Nb2VMo (space group No. 216) by r2SCAN+SOC -> average DOS within approximately ±0.4 eV of the Fermi level 1.172 states/eV per atom
Ba2PdSn3 (space group No. 69), neutral Pd monovacancy, 24-atom cell by PBEsol -> average DOS within approximately ±0.4 eV of the Fermi level 0.585 states/eV per atom
V5Ru (space group No. 65) by AM05 -> average DOS within approximately ±0.4 eV of the Fermi level 1.049 states/eV per atom
HfSn3S7Te (space group P3m1) by LDA -> average DOS within approximately ±0.4 eV of the Fermi level 0.157 states/eV per atom
Sr2Ag5Ga3 (space group P-4m2), neutral Sr vacancy, 30-atom cell by r2SCAN -> average DOS within approximately ±0.4 eV of the Fermi level 0.336 states/eV per atom
BaYCu2Ge2 (space group No. 164), neutral Ge monovacancy, 24-atom cell by HLE17 -> average DOS within approximately ±0.4 eV of the Fermi level 0.395 states/eV per atom
Ta2PdS6 (space group No. 12) by rev-vdW-DF2 -> average DOS within approximately ±0.4 eV of the Fermi level 0.131 states/eV per atom
Sc4AlSeS2 (space group No. 10) by HISS -> average DOS within approximately ±0.4 eV of the Fermi level 0.296 states/eV per atom
TaMo7 (space group R-3m) by vdW-DF-cx -> average DOS within approximately ±0.4 eV of the Fermi level 0.545 states/eV per atom
VPt2Se4Te2 (space group C2/m), neutral Cu interstitial, 27-atom cell by r2SCAN+D3(BJ)-ATM -> average DOS within approximately ±0.4 eV of the Fermi level 0.316 states/eV per atom, spin polarization near the Fermi level 32.55 %, total spin moment m_s of the cell 5.409 Bohr magnetons, largest local spin magnetic moment μ_spin 1.796 Bohr magnetons
Zr2VMnGe2 (space group P-4m2) by PBEsol (remark: doubtful) -> average DOS within approximately ±0.4 eV of the Fermi level 0.653 states/eV per atom, spin polarization near the Fermi level 11.19 %, largest local spin magnetic moment μ_spin 1.938 Bohr magnetons
Zr2NbSe6, As replacing Se (next to 1 Nb and 2 Zr) in a sheet, 1 in 18 by r2SCAN (remark: doubtful) -> average DOS within approximately ±0.4 eV of the Fermi level 0.341 states/eV per atom
LaY2Pd9 (space group No. 123) by HISS -> average DOS within approximately ±0.4 eV of the Fermi level 0.212 states/eV per atom
B2 IrAl (space group No. 221), Zn replacing Ir, 1 in 16 by r2SCAN -> average DOS within approximately ±0.4 eV of the Fermi level 0.203 states/eV per atom
TiAg2Al9 (space group No. 123), Ga replacing Al (site 4 of 4), 5.56% Ga by PBEsol -> average DOS within approximately ±0.4 eV of the Fermi level 0.404 states/eV per atom
TiAu3Zn2 (space group P4/mmm), Li substituting for Zn, 1 in 8 by PBEsol -> average DOS within approximately ±0.4 eV of the Fermi level 0.538 states/eV per atom, spin polarization near the Fermi level 6.11 %, total spin moment m_s of the cell 3.212 Bohr magnetons, largest local spin magnetic moment μ_spin 0.667 Bohr magnetons
MnPdP (space group No. 157), neutral P monovacancy (9-fold site), 27-atom cell by HISS -> average DOS within approximately ±0.4 eV of the Fermi level 0.284 states/eV per atom, spin polarization near the Fermi level 6.94 %, total spin moment m_s of the cell 35.2 Bohr magnetons, largest local spin magnetic moment μ_spin 4.085 Bohr magnetons
Ti4CoRu5Ir2Al4 (space group No. 107), far pair by r2SCAN+SOC -> average DOS within approximately ±0.4 eV of the Fermi level 0.243 states/eV per atom
MgGa12 (space group No. 204), neutral H in an interstitial position, 26-atom cell by HISS -> average DOS within approximately ±0.4 eV of the Fermi level 0.315 states/eV per atom
In5AlN4P2 (space group No. 156), Zn replacing In (site 5 of 5), 20% Zn by LDA -> average DOS within approximately ±0.4 eV of the Fermi level 0.145 states/eV per atom
Mg4Y5Ag (space group P4/mmm) by r2SCAN+D3(BJ)-ATM -> average DOS within approximately ±0.4 eV of the Fermi level 0.922 states/eV per atom
ZrW2MoS8 (space group Cm), neutral S vacancy (site 4 of 4), 24-atom cell by r2SCAN+D3(BJ) (remark: doubtful: the average over energy may be far from the value at the Fermi level itself, and can even change the other way) -> average DOS within approximately ±0.4 eV of the Fermi level 0.249 states/eV per atom
Ba2In7Al (space group P-4m2), neutral Ba vacancy, 30-atom cell by PBEsol -> average DOS within approximately ±0.4 eV of the Fermi level 0.326 states/eV per atom
Co3Ag2Cu3 (space group No. 156), Pt replacing Cu (site 2 of 3), 8.33% Pt by PBEsol -> average DOS within approximately ±0.4 eV of the Fermi level 0.741 states/eV per atom, spin polarization near the Fermi level -50.83 %, total spin moment m_s of the cell 19.19 Bohr magnetons, largest local spin magnetic moment μ_spin 1.661 Bohr magnetons